Calculated properties

At the the study of a defect (r2SCAN, along one configuration coordinate) level, a P(S) center in cadmium gallium sulfide (CdGa4S7) (No. 5) shows a width of the acceptor-related luminescence band at room temperature of 0.43 eV and a Huang-Rhys factor of the defect of 24.2.
According to the study of a defect (r2SCAN, along one configuration coordinate), a Ni(Cu) center in lithium copper aluminum sulfide (LiCuAl2S4) (No. 82) has a width of the acceptor-related luminescence band at room temperature of 0.31 eV and a Huang-Rhys factor of the defect of 6.0.
At the the study of a defect (r2SCAN+rVV10, along one configuration coordinate) level, Be on Al's site in Al3SbBr6 (P63) shows a width of the acceptor-related luminescence band at room temperature of 0.59 eV and a Huang-Rhys factor of the defect of 36.6.
According to the study of a defect (r2SCAN, along one configuration coordinate), a C(N) center in gallium aluminum nitride (GaAl3N4) (No. 31) has a width of the acceptor-related luminescence band at room temperature of 0.55 eV and a Huang-Rhys factor of the defect of 8.6.
At the the study of a defect (r2SCAN, along one configuration coordinate) level, an As(Se) center in cesium zinc scandium selenide (CsZnScSe3) (No. 63) shows a width of the acceptor-related luminescence band at room temperature of 0.41 eV and a Huang-Rhys factor of the defect of 24.0.
According to the study of a defect (r2SCAN+rVV10, along one configuration coordinate), a P(S) center in magnesium mercury sulfide (Mg2HgS3) (No. 36) has a width of the acceptor-related luminescence band at room temperature of 0.41 eV and a Huang-Rhys factor of the defect of 15.4.
According to the study of a defect (r2SCAN+rVV10, along one configuration coordinate), a P(S) center in (S12)(CO2) (No. 166) has a width of the acceptor-related luminescence band at room temperature of 0.26 eV and a Huang-Rhys factor of the defect of 8.4.
According to the study of a defect (r2SCAN, along one configuration coordinate), a Zn(In) center in magnesium indium sulfide (MgIn2S4) (No. 121) has a width of the acceptor-related luminescence band at room temperature of 0.48 eV and a Huang-Rhys factor of the defect of 31.3.
According to r2SCAN+rVV10, a Te(I) center in RbMg2AsI2 (No. 115) has a width of the acceptor-related luminescence band at room temperature of 0.34 eV and a Huang-Rhys factor of the defect of 21.5.
According to the study of a defect (r2SCAN+rVV10, along one configuration coordinate), a P(S) center in cadmium zinc beryllium sulfide (CdZn2BeS4) (No. 121) has a width of the acceptor-related luminescence band at room temperature of 0.36 eV and a Huang-Rhys factor of the defect of 10.7.
According to the study of a defect (r2SCAN+rVV10, along one configuration coordinate), a P(S) center in cadmium zinc beryllium sulfide (CdZn2Be2S5) (No. 5) has a width of the acceptor-related luminescence band at room temperature of 0.35 eV and a Huang-Rhys factor of the defect of 9.5.
At the the study of a defect (r2SCAN, along one configuration coordinate) level, a Co(Ni) center in lithium nickel aluminum oxide (LiNiAlO4) (No. 91) shows a width of the acceptor-related luminescence band at room temperature of 0.41 eV and a Huang-Rhys factor of the defect of 6.2.
At the the study of a defect (r2SCAN, along one configuration coordinate) level, a Mg(Al) center in BeAl10Si5C4N12 (No. 156) shows a width of the acceptor-related luminescence band at room temperature of 0.57 eV and a Huang-Rhys factor of the defect of 7.5.
At the the study of a defect (r2SCAN, along one configuration coordinate) level, a Si(P) center in Al4AsP3 (No. 186) shows a width of the acceptor-related luminescence band at room temperature of 0.27 eV and a Huang-Rhys factor of the defect of 4.9.
According to the study of a defect (r2SCAN, along one configuration coordinate), a P(S) center in copper beryllium gallium sulfide (CuBe2GaS4) (No. 82) has a width of the acceptor-related luminescence band at room temperature of 0.29 eV and a Huang-Rhys factor of the defect of 4.1.
At the r2SCAN+rVV10 level, a P(S) center in AgCuGaBS4 (No. 7) shows a width of the acceptor-related luminescence band at room temperature of 0.22 eV.